{"compound": "perovskite GaGdO₃", "method": "r²SCAN", "density [g/cm³]": 8.11, "energy above competing phases [meV/atom]": 24, "cohesive energy [eV/atom]": 5.99}
{"compound": "orthorhombic Al₃Ni₂Sc₅", "space_group": "Cmcm", "method": "r²SCAN", "density [g/cm³]": 3.68, "energy above competing phases [meV/atom]": 82, "cohesive energy [eV/atom]": 4.46, "states at Fermi level [per eV per atom]": 0.64}
{"compound": "Sc7Pt2Te2", "space_group": "Imm2", "method": "r²SCAN+rVV10", "density [g/cm³]": 6.52, "energy above competing phases [meV/atom]": 2, "cohesive energy [eV/atom]": 5.31, "states at Fermi level [per eV per atom]": 0.74}
{"compound": "Ca5Hg3", "space_group": "I4/mcm", "method": "r²SCAN", "density [g/cm³]": 5.43, "energy above competing phases [meV/atom]": 8, "cohesive energy [eV/atom]": 1.96, "states at Fermi level [per eV per atom]": 0.80}
{"compound": "monoclinic V₂FeAg₃O₈", "space_group": "C2/c", "method": "r²SCAN", "density [g/cm³]": 5.65, "energy above competing phases [meV/atom]": 0, "cohesive energy [eV/atom]": 4.89}
{"compound": "Mn2VO5", "space_group": "C2/m", "method": "r²SCAN+U", "density [g/cm³]": 3.68, "energy above competing phases [meV/atom]": 25}
{"compound": "monoclinic AlCdCuS₃", "space_group": "Cm", "method": "r²SCAN", "density [g/cm³]": 4.05, "energy above competing phases [meV/atom]": 28, "cohesive energy [eV/atom]": 3.79}
{"compound": "monoclinic Ni₃Mo₂O₁₁Te", "space_group": "C2/m", "method": "r²SCAN", "density [g/cm³]": 5.47, "energy above competing phases [meV/atom]": -6, "cohesive energy [eV/atom]": 5.09}
{"compound": "orthorhombic MnCrSc", "space_group": "Amm2", "method": "GGA-PBEsol", "density [g/cm³]": 6.08, "energy above competing phases [meV/atom]": 47, "states at Fermi level [per eV per atom]": 0.90}
{"compound": "cubic Sc₂O", "space_group": "Fd3̄m", "method": "r²SCAN", "density [g/cm³]": 3.78, "energy above competing phases [meV/atom]": 83, "cohesive energy [eV/atom]": 5.69, "states at Fermi level [per eV per atom]": 0.55}
{"compound": "rhombohedral ordered MgTe₀.₅Se₀.₅", "space_group": "R3m", "method": "r²SCAN", "density [g/cm³]": 3.54, "energy above competing phases [meV/atom]": 30, "cohesive energy [eV/atom]": 3.29}
{"compound": "tetragonal ZnK₂GeTe₄", "space_group": "I4̄2m", "method": "r²SCAN", "density [g/cm³]": 4.64, "energy above competing phases [meV/atom]": -1, "cohesive energy [eV/atom]": 2.74}